First-principles data

According to r2SCAN0, H4HfSe2Zr [Pm] (remark: doubtful: it includes the strain energy of another functional's geometry) has an enthalpy of mixing ΔH_mix from the R3m end members HfSeH2 and ZrSeH2 of -0.465 meV/atom.